Simulation summary

* rutile GeO2 in P42/mnm, #136, point defect Sc_Ge, in the q = -1 charge state: r²SCAN (remark: such values missed their lab check) initial-state ΔEB(O 1s) w.r.t. perfect crystal (avg. of 4 atoms at r = 2.0 Å from defect center, lower-valued of 2 site types at this r) -1.11 eV, initial-state ΔEB(O 1s) w.r.t. perfect crystal (avg. of 2 atoms at r = 2.0 Å from defect center, higher-valued of 2 site types at this r) -0.86 eV, initial-state contribution to the Ge 2p XPS binding-energy shift from the pristine crystal, averaged over 2 atoms 2.9 Å from the defect centre -0.52 eV, initial-state contribution to the O 1s XPS binding-energy shift from the pristine crystal, averaged over 4 atoms 3.3 Å from the defect centre -0.24 eV, initial-state contribution to the Ge 2p XPS binding-energy shift from the pristine crystal, averaged over 3 atoms 3.4 Å from the defect centre -0.35 eV
* amorphous HfO2 with 6.7 OH per nm², recoil ejection of OH from the surface, OH launched as a whole with 8.147 eV along the outward normal, its O having 2 bonds to surface Hf and lying 1.41 Å below the outermost atom, 1.19 nm² surface cell, T = 0 K, single trajectory: r2SCAN molecular dynamics (remark: a learned potential made the glass) potential energy change ΔV at 59.66 fs along the trajectory 6.17 eV, potential energy change ΔV at 71.66 fs along the trajectory 6.14 eV, potential energy change ΔV at 83.66 fs along the trajectory 6.23 eV
* thermal ALD of copper on Cu(111) with [CuCl]3 as the precursor and (CH3)3CNH2 as the co-reactant, doses: 10 Pa for 2 s then 100 Pa for 10 s, with 5 s purges: a mean-field microkinetic model on optB88-vdW//rev-vdW-DF2 (worse than guessing on published processes) (remark: this model missed its lab check; growth may be false or begin too cold, as the functionals may put it too far downhill; no growth of Cu) net areal density of Cu atoms added per cycle at 100 °C 0.00 atoms/nm², net areal density of Cu atoms added per cycle at 200 °C 0.00 atoms/nm², net areal density of Cu atoms added per cycle at 300 °C 0.00 atoms/nm², net areal density of Cu atoms added per cycle at 400 °C 0.00 atoms/nm²
* SiH2I2 adsorbed on Si-terminated TaSi2(10-12) precovered with 15.7 F per nm², 1.53 nm² cell: RPBE//rev-vdW-DF2 (remark: the same calculation in rev-vdW-DF2 missed its lab check on clean surfaces; the surface itself rearranges; it may split as it lands; the layer has a lower arrangement that the search missed; the search may have missed a lower arrangement of the layer; may include a further rebuilding of the surface) adsorption energy E_ads (negative = bound) 0.24 eV
* amorphous indium gallium oxide with an atomic In:Ga ratio of 2:1, O atom (bonded to 4 In; 3.95 Å from the defect) at an O vacancy (charge +2; the missing O was bonded to 4 In; nearest metals In at 2.3 Å, In at 2.3 Å, In at 2.5 Å, In at 2.7 Å and Ga at 3.8 Å): r²SCAN (remark: such values missed their lab check; a learned potential made the glass) oxygen-17 quadrupolar coupling C_Q -2.44 MHz, quadrupolar asymmetry 0.73
* clean Si0.5Ge0.5(100)-p(2×2) with buckled dimers, C atom (bonded to H and 2 O) of intact adsorbed HCOOH, adsorption density 0.82 nm⁻²: r2SCAN+rVV10 (remark: one random arrangement of the alloy) interatomic distance between bonded C and H atoms 1.09 Å, min. C-O bond distance 1.25 Å, maximum C–O bond length 1.28 Å, height h above the top non-H atom of the adsorbate-free slab 2.1 Å
* 4H-SiC(0001) surface with one OH bonded to each topmost Si atom, F atom (in F5W; bonded to W; accepting an H bond from O; one of 4 alike) of the adsorbed product of the step O-H* + WF6 → O-WF5* + HF, adsorption density 1.02 nm⁻²: PBEsol ΔSCF on r2SCAN+rVV10 geometries (remark: not checked against measurements; an idealized termination; the product may have lower forms; less sure, as electrons probably drifted into a level that the hole pulls down) F 1s XPS chemical shift referenced to the F atom bonded to W in the free WF6 molecule -2.53 eV
* the gas-phase ligand exchange WH(CH3)5 + AlH3 → WH2(CH3)4 + AlH2(CH3): ωB97M-V//ωB97X-D3(BJ) (remark: not checked against measurements) enthalpy change from reactants to products at 298 K -52.6 kJ/mol, Gibbs free energy change for the reaction at 100 °C and 1 bar -66.4 kJ/mol, Gibbs free energy change for the reaction at 200 °C and 1 bar -69.5 kJ/mol, Gibbs free energy change for the reaction at 300 °C and 1 bar -72.5 kJ/mol, Gibbs free energy change for the reaction at 400 °C and 1 bar -75.4 kJ/mol